Simulation summary

wurtzite AlN (space group P63mc), Be on Al's site next to Mg on Al's site, in its lowest form at each charge by DFT-HSE06 (remark: not checked against measurements) => minimum principal component of the elastic dipole tensor for q = 0 (positive = expansive) 2.3 eV, median of the three elastic dipole tensor eigenvalues for the defect with charge 0 (positive when the crystal tends to expand) 5.3 eV, largest eigenvalue of the defect force-dipole tensor at charge 0 (positive when the defect expands the lattice) 7.2 eV
cubic BAs, nearest-neighbor v<sub>B</sub>–Be<sub>B</sub> pair, in its lowest form at each charge by DFT-HSE06 (remark: the spin is unsure; the pair may not be bound; not checked against measurements) => ΔV<sub>rel</sub> (q = -2, E<sub>F</sub> = E<sub>V</sub>) 1.7 Å3, defect relaxation volume in charge state -2 at E<sub>F</sub> = E<sub>CBM</sub> 3.8 Å3, (dE_f/dε_∥)_min over orientations, (001) biaxial strain, tension positive, q = -2, E<sub>F</sub> = E<sub>VBM</sub> -86 meV/%, upper bound over defect orientations of the formation energy change per unit tensile biaxial strain in the (001) plane, charge -2, Fermi level at VBM 101 meV/%, strain sensitivity of the defect formation energy under [110] uniaxial tensile stress, signed minimum over orientations (q = -2, Fermi level at VBM) -87 meV/%, strain coefficient of the formation energy (tension positive) for uniaxial loading along [110] with free lateral relaxation, most positive over orientations, charge -2, Fermi level at E<sub>V</sub> 186 meV/%
amorphous Si<sub>3</sub>N<sub>4</sub> terminated with 4.3 F and 4.3 NH per nm², Al atom (bonded to 2 C and Cl, and to N of the surface) of intact adsorbed AlMe2Cl, coverage 0.86 per nm² by PBEsol ΔSCF on r²SCAN+rVV10 geometries (remark: its lab check passed, but had no case like this; one small patch, and a learned potential made the glass; the surface is metastable, as it has a lower form; its calibration, in a metal, may not carry over) => E<sub>B</sub>(Al 2p3/2) (adsorbate-free surface E<sub>vac</sub> = 0, calibrated to one experimental line) 77.67 eV
InGaZnO4 (R3m) with Ta on 11.1% of the Zn sites (1.4×10²¹ cm⁻³), crystal with Ga and Zn in separate layers, periodic array of neutral dopants, at the undoped r2SCAN lattice, site symmetry m, no spin-orbit coupling by DFT-r2SCAN (remark: not checked against measurements; another form is close in energy, and other methods may prefer it; one dopant per cell can't show mixed charge states) => number of free electrons per dopant atom 2
Ruddlesden-Popper Sr5Ti4O13 with 2 Al for Ti and 1 O vacancy in 2 formula units, lowest arrangement found, stress-free, space group C2, the ideal Ruddlesden-Popper cell's axes a ≤ b by DFT (LDA) (remark: the same calculation in r2SCAN+rVV10 missed its lab check) => soft phonon frequency for polarization along a 104 cm-1, frequency of the b-polarised soft phonon 102 cm-1, soft-mode frequency along the c axis 180 cm-1, soft-mode share of the a-axis lattice permittivity 0.16, ratio of the soft-mode dielectric strength to the ionic permittivity along b 0.20, ratio of the soft-mode dielectric strength to the ionic permittivity along c 0.28
glassy GeO<sub>2</sub>, reaction Ge-O + HCl → Ge-Cl + H-O of one molecule with one Ge-O bond, lowest found in a search over such bonds by PBE0-D3(BJ) on r²SCAN+rVV10 geometries (remark: barely checked against measurements; a learned potential made the glass; probably about 0.2 eV too low, to judge by coupled cluster on molecules; a higher saddle may lie on the way) => ΔE‡ (relative to the separated gas molecule and glass) 0.12 eV
GaAs (space group F-43m), O on As's site at the As core of the Frank partial of vacancy type, Burgers vector 1/3⟨111⟩, line along ⟨110⟩, fault plane (111), lowest core structure found, one defect per 16.0 Å of line by DFT-r2SCAN => d<sub>NN</sub>(O), bulk, q = +1 2.01 Å, Lowdin charge of O, bulk defect in charge state +1 -0.67 e
reaction TiCpCl3(g) + 17/3 SiH2Cl2(g) → TiSi2(s) + 5/3 CH3CCH(g) + 11/3 SiCl2(g) + 4/3 H2(g) + 7 HCl(g) by RPBE//rev-vdW-DF2 (remark: this method missed its lab check, putting depositions too far uphill) => reaction energy (electronic) 12.39 eV, thermodynamic driving force as ΔG of reaction at 200 °C, each gas at 1 bar 7.26 eV, thermodynamic driving force as ΔG of reaction at 300 °C, each gas at 1 bar 6.27 eV, thermodynamic driving force as ΔG of reaction at 400 °C, each gas at 1 bar 5.28 eV
Ru(0001) with one fcc-bound H atom per top-layer Ru atom, C atom (in a molecule with no bond to the surface; bonded to H, O and 2 C) of intact adsorbed AlMe2(OiPr), coverage 0.99 per nm² by r²SCAN ΔSCF on r²SCAN+rVV10 geometries (remark: not checked against measurements; at best metastable, as a reacted form is lower) => core-level C 1s binding-energy shift (relative to C bonded to H, O and 2 C in gaseous AlMe2(OiPr), after adding the adsorbate-free surface's work function) -1.63 eV, initial-state part of the C 1s shift (relative to C bonded to H, O and 2 C in gaseous AlMe2(OiPr), after adding the adsorbate-free surface's work function) 0.33 eV, final-state (screening) part of the C 1s shift (relative to C bonded to H, O and 2 C in gaseous AlMe2(OiPr), after adding the adsorbate-free surface's work function) -1.96 eV
cubic Y<sub>2</sub>O<sub>3</sub> (space group Ia-3), nearest-neighbor Zr<sub>Y</sub>–F<sub>O</sub> pair, charge -1, spin 1/2, on the Y site with 6 O at a mean 2.28 Å, about C1 symmetry, nucleus: Zr with 5 O at 2.07 to 2.44 Å, part of the defect, 3.94 Å from the atom with the most spin by DD-PBE0 on HSE06 geometries (remark: not checked against measurements) => quadrupole interaction constant eQV_zz/h for zirconium-91 -75.8 MHz
amorphous In-Ga-Zn oxide (In:Ga:Zn = 2:1:2), Ga atom (with a share of the trapped electrons; neighbours O at 1.86, 1.90 and 1.93 Å; nearest metal Ga at 2.39 Å; 2.55 Å from the defect) at interstitial H (charge -1; as a hydroxyl; nearest metals Ga at 2.3 Å, Ga at 2.5 Å, Ga at 2.6 Å, Zn at 2.6 Å and In at 2.6 Å) by r²SCAN ΔSCF (remark: not checked against measurements; a learned potential made the glass; metals trap two of the electrons, and in HSE06 such forms are almost never as stable as charge +1; includes a lasting rearrangement of the glass; without the cell's charged background, about 0.2 eV higher per unit of positive charge) => gallium 2p core-level binding energy minus its mean value in the film without defects -0.15 eV
Sn6/Pt(111), lowest form found, unreacted with the surface by r²SCAN+rVV10 (remark: this method missed its lab check; a larger cell may hold a lower, longer shape; the program warned about an electronic state) => E<sub>b</sub>/n relative to isolated adatoms (positive = attractive) -0.43 eV, E<sub>detach</sub> (one atom to an isolated adatom) -1.13 eV, binding energy per atom relative to free atoms (positive = bound) 5.01 eV, fragmentation energy into adsorbed clusters of 4 and 2 atoms -1.35 eV, fragmentation energy into adsorbed clusters of 3 and 3 atoms -1.45 eV
reaction Cu(CF3C(O)CC(CF3)O)(vtms)* → Cu(vtms)* + CF3C(O)CC(CF3)O* on Al/Cu-terminated θ-CuAl2(101), vtms: vinyltrimethylsilane, SiC5H12 by optB88-vdW//rev-vdW-DF2 (remark: this method puts whole depositions too far uphill; a bond is so stretched that an adsorbate may be little more than its pieces) => Δ<sub>r</sub>E for separately adsorbed species -0.64 eV
SiH2I2 adsorbed on Si0.5Ge0.5(100)-(2×1), with one Cl on each dimer atom, coverage 0.82 per nm², reacted: split into SiH2ClI (with Cl from the surface, unbound) and I (on Ge), 1 I-Si bond opened by rev-vdW-DF2//r²SCAN+rVV10 (remark: not checked against measurements; one random arrangement of the alloy; other products may be lower) => reaction energy for chemisorption from the gas, with reaction at the surface (negative = exothermic) -0.66 eV
reactant complex of the gas-phase oxidative addition MoHCp(CO)2 + Si2H6 → MoH(SiH3)2Cp(CO)2, singlet by PW6B95-D3(BJ)//ωB97X-D3(BJ) (remark: not checked against measurements) => relative enthalpy at 298 K (vs. separated reactants) -144.0 kJ/mol
reaction 9 Cu(dmap)2(g) + 18 [Al(CH3)2Cl]2(g) → Cu9Al4(s) + 18 Al(dmap)Cl2(g) + 14 Al(CH3)3(g) + 30 CH3(g), dmap: 1-dimethylamino-2-propoxide by r²SCAN+rVV10//rev-vdW-DF2 (remark: this method missed its lab check, putting depositions too far uphill) => reaction energy (electronic) 27.09 eV, thermodynamic driving force as ΔG of reaction at 200 °C, each gas at 1 bar -1.02 eV, thermodynamic driving force as ΔG of reaction at 300 °C, each gas at 1 bar -6.19 eV, thermodynamic driving force as ΔG of reaction at 400 °C, each gas at 1 bar -11.28 eV
α-cristobalite SiO2(101) with 4.9 single silanols per nm², band of the Si-O stretch of OH bonded to Hf and Si (mixed with the torsion of OH bonded to Si; 2 modes per cell) at the reacting site before the step Hf-O-H* + Ti(OMe)4 → Hf-O-Ti(OMe)3* + MeOH (earlier: HfCl4 binds at O-H and loses Cl as HCl, then H2O replaces the grafted group's Cl with OH, releasing HCl (three times)), 1.6 nm² cell by rev-vdW-DF2 (remark: not checked against measurements) => infrared intensity I<sub>⊥</sub> (per cell, field perpendicular to the surface plane) 41 km/mol
product complex of the gas-phase protolysis Ti(N(CH3)2)4 + (CH3)3CNH2 → Ti((CH3)3CNH)(N(CH3)2)3 + HN(CH3)2, singlet by PBE0-D3(BJ)//ωB97X-D3(BJ) (remark: not checked against measurements) => relative enthalpy at 298 K (vs. separated reactants) -22.5 kJ/mol
SiH<sub>3</sub>SiH<sub>2</sub>SiH<sub>2</sub>/PtSi(011) (b < a < c setting, Si-terminated) with 6.3 Cl/nm² preadsorbed, 1.58 nm² cell by optB88-vdW//rev-vdW-DF2 (remark: the same calculation in rev-vdW-DF2 missed its lab check on clean surfaces) => reaction energy of formation from gaseous SiH<sub>4</sub> and gaseous H<sub>2</sub> 0.10 eV, change in E<sub>ads</sub> with respect to the pristine surface (positive = less strongly bound) 1.18 eV
RuSi (space group Pm-3m), in shear on (110) along [001], other stresses relaxed by DFT-PBEsol (remark: past the first instability in r2SCAN) => true shear stress τ at γ = 14% 12.7 GPa, true shear stress τ at γ = 17.5% 14.9 GPa, true shear stress τ at γ = 21% 16.3 GPa, true shear stress τ at γ = 24.5% 17.0 GPa, true shear stress τ at γ = 28% 17.2 GPa, true shear stress τ at γ = 31.5% 17.1 GPa
bare m-HfO<sub>2</sub>(-111) with adsorbed SnCl<sub>4</sub>, coverage 0.76 per nm², intact by rev-vdW-DF2//r²SCAN+rVV10 (remark: not checked against measurements) => energy of adsorption, negative when adsorption is favorable -2.33 eV
atomic boron adsorbed on the Al–Rh-terminated (110) surface of RhAl, 1.3 B atoms/nm², most stable site by r²SCAN+rVV10 on rescaled rev-vdW-DF2 geometries (remark: the same calculation in rev-vdW-DF2 missed its lab check on pure metals) => energy of adsorption per boron atom from BH<sub>3</sub> gas with 3/2 H<sub>2</sub> gas given off (negative for an exothermic process) -0.41 eV
C on Ga's site near the interface of Si3N4 on the polar faces of GaN, 5.7 Å into the GaN from interface 1, the Ga face, (0001), of GaN against Si3N4 by DFT-r2SCAN (remark: one site in one model; shallow levels aren't counted) => equilibrium defect charge state across the full band gap of GaN 1 e
(2×2) phase of fcc-site O on Ir(111) at 1/4 ML coverage, C atom (in C7H9; bonded to H and 2 C; C-C 1.39 to 1.44 Å) of the adsorbed product of the step Ru(EtCp)2 → Ru(EtCp)* + EtCp*, coverage 0.98 per nm² by r²SCAN ΔSCF on r²SCAN+rVV10 geometries (remark: its lab check passed, but had no case like this; the product may have lower forms) => BE(C 1s) relative to the Fermi edge with single-line experimental calibration 283.40 eV
initially bare cubic TaN(100), then modified (added Cl: 5.2 per nm²), recoil ejection of Cl from the surface, kick along the outward normal to the Cl atom, which has 1 Cl-Ta bond to the surface and is outermost, 0.77 nm² cell at 0 K by DFT-r2SCAN (remark: not checked against measurements; r2SCAN probably overstates the slab's magnetism) => ΔE for removal of neutral Cl to infinity (all atoms frozen) 4.43 eV
aqueous cleavage of the Si-O bond of SiH2(SiH3)-OH (a cluster model of silicon) by F⁻, 3 further explicit waters, etchant at 1 mol/L, associative path by LC-ωPBE-D3(BJ)/SMD//B3LYP-D4 (remark: this method missed its lab check; the change with temperature is unreliable; rough, as its top isn't a saddle) => log10 of the Eyring rate constant per bond (s⁻¹) at 80 °C and 1 M etchant -2.4
hafnon (HfSiO<sub>4</sub>), Bi<sub>Hf</sub> defect, charge 0, spin 1/2, about D2d symmetry, nucleus: Si with 4 O at 1.62 to 1.63 Å, 3.03 Å from the atom with the most spin, mean of 2 alike by PBEsol on HSE06 geometries => spin density integrated over the atom's Voronoi cell 0.006 electrons
reaction CH<sub>3</sub>NH<sub>2</sub>* → CH<sub>3</sub>NH* + H* on Al-terminated D023-ZrAl<sub>3</sub>(110) by harmonic transition-state theory on RPBE//rev-vdW-DF2 (remark: a stray imaginary mode, so a lower structure may lie near) => log10(k<sub>f</sub>/s⁻¹) at 200 °C 3.8, log10(k<sub>f</sub>/s⁻¹) at 300 °C 5.6, log10(k<sub>f</sub>/s⁻¹) at 400 °C 6.8, log10 k<sub>b</sub> (s⁻¹ per site, unit coverages) at 300 °C -0.6, log10 of the reactive sticking coefficient at 300 °C -5.8
NbAl3 (space group I4/mmm), D022 structure, in uniaxial strain normal to (110), lateral lattice held by DFT-r2SCAN (remark: not checked against measurements) => theoretical strength in uniaxial strain, taken at the first true-stress peak 28.3 GPa, engineering strain at the peak of the tensile stress–strain curve 21 %, ideal-strength-to-longitudinal-modulus ratio (σ<sub>ideal</sub>/M) 0.085
4H-SiC(11-20) with 11.2 Cl per nm² adsorbed onto the initially bare surface, 1.07 nm² cell by r²SCAN+rVV10 (remark: a rebuilt layer, which a real surface needn't reach) => mean q<sub>Bader</sub>(Si) before modification, lifted surface Si bonded to 2 added Cl atoms 2.76 e, mean net Bader charge after modification, lifted surface Si atoms bonded to 2 added Cl atoms 2.90 e, ⟨d(Si–C)⟩ before modification (unbroken back bonds, lifted surface Si bound to 2 added Cl) 1.764 Å, Si–C bond length following modification, averaged over the intact back bonds of raised surface Si bonded to 2 added Cl 1.802 Å
luzonite Ga<sub>3</sub>AlAs<sub>4</sub> (space group P-43m), Au<sub>Al</sub> defect, an ordered alloy by DFT-r2SCAN (remark: the spin is unsure) => number of unpaired electrons (q = -1) 1, number of unpaired electrons (q = -2) 0.0, local magnetic moment on the Au atom in charge state -1, within its PAW sphere 0.18 μ_B
excess Pd atom in non-crystalline W<sub>36</sub>Si<sub>14</sub>N<sub>50</sub>, relaxed from the largest voids, mean over sites by DFT-r2SCAN (remark: this method missed its lab check; a learned potential made the glass; an estimate, as the glass settled further at some sites; single hops understate the barrier to diffusion) => solution energy at the easiest hop's saddle against bulk Pd 1.49 eV